{"compound": "gas-phase reaction B(NEt2)3 → BH(NEt2)2 + EtN=CHMe", "method": "PBE0-D3(BJ)", "remark": "not checked against measurements", "ΔH(298 K) of reaction [kJ mol⁻¹]": 140.2, "entropy of reaction at 298 K and 1 bar [J/(mol K)]": 214}
{"compound": "amorphous SiBCN (hydrogen content 8 at.%, cell composition Si28B24N54C8H10)", "system": "one Ar atom, bottleneck ring of one model cell (3 Si, 4 B, 1 C, 6 N), center-to-nearest-atom distance 1.37 Å in the undisturbed glass, minimum contact distance 2.17 Å (Ar···H)", "method": "r2SCAN+rVV10", "remark": "not checked against measurements; the glass is a bond-switching model", "activation energy for permeation, from the gas phase to the top of the easiest path through the glass [eV]": 2.39, "ETS − E_min for diffusion (TS: highest point of the easiest path through the glass, min: lowest-energy site) [eV]": 2.73, "ZPE-corrected minus uncorrected permeation barrier [eV]": 0.03}